B2LaN2Pt2Y [P4mm, no. 99] / HSE (remark: doubtful: it includes the strain energy of another functional's geometry) / heat of formation -1.22 eV atom⁻¹
At2HY [P6_3/mmc, no. 194] / optB86b-vdW (remark: doubtful: it includes the strain energy of another functional's geometry) / heat of formation -1.22 eV atom⁻¹
B6V2W [R-3m, no. 166] / AM05 / heat of formation -0.61 eV atom⁻¹
AlInMg3S6 [R3m, no. 160] / HSE06+D3(BJ) / heat of formation -1.28 eV atom⁻¹
GePd [P4/nmm, no. 129] / r2SCAN+rVV10 / heat of formation -0.38 eV atom⁻¹
As2CaNiTi [I-4m2, no. 119] / PET-OMat-S (machine-learned potential) / heat of formation -0.82 eV atom⁻¹
AsCd2Ge2P3 [C2, no. 5] / PET-MAD-S 1.6 (machine-learned potential) / heat of formation -0.16 eV atom⁻¹
AuCsS2 [P4/mbm, no. 127] / PET-MAD-S 1.6+D3(BJ) (machine-learned potential) / heat of formation -0.77 eV atom⁻¹
HfW2C3 [P-3m1] / GGA-PBEsol / heat of formation -0.26 eV atom⁻¹
AsHgSb [P3m1, no. 156] / RPA@r2SCAN / heat of formation 0.08 eV atom⁻¹
Ca3AuN [Pm-3m] / r²SCAN / heat of formation -0.85 eV atom⁻¹
bismuthinite (Bi2S3) [Pnma, no. 62] / HSE06+D3(BJ) / heat of formation -0.53 eV atom⁻¹ [expt.: formation enthalpy -143.1 kJ/mol (bismuthinite)]
AsAuC2Ta4 [P-6m2, no. 187] / r²SCAN / heat of formation -0.59 eV atom⁻¹
Co4NiPt3 [C222, no. 21] / GGA-PBEsol / heat of formation -0.04 eV atom⁻¹
In4La4SSe [C2/m, no. 12] / rev-vdW-DF2 (remark: doubtful: it includes the strain energy of another functional's geometry) / heat of formation -1.14 eV atom⁻¹
YZn5 [P6/mmm] / TM / heat of formation -0.32 eV atom⁻¹
O8V2Zn3 [P-1, no. 2] / GGA-PBEsol / heat of formation -1.96 eV atom⁻¹
PRbS3 [Immm, no. 71] / DFT-LDA (remark: doubtful: it includes the strain energy of another functional's geometry) / heat of formation -0.77 eV atom⁻¹
MgIrAgAl [F-43m] / HSE / heat of formation -0.45 eV atom⁻¹
BCuHgS4Zn [I-4, no. 82] / GGA-PBEsol / heat of formation -0.46 eV atom⁻¹
Ru2Si3 [I4/mmm] / DFT-LDA / heat of formation -0.42 eV atom⁻¹
AuBaSrZn [R3m, no. 160] / DFT-LDA / heat of formation -0.39 eV atom⁻¹
LiNa3Te2 [P-4m2, no. 115] / r²SCAN / heat of formation -1.13 eV atom⁻¹
LaAgCuAl3 [P-6m2] / HSE (remark: doubtful: it includes the strain energy of another functional's geometry) / heat of formation -0.46 eV atom⁻¹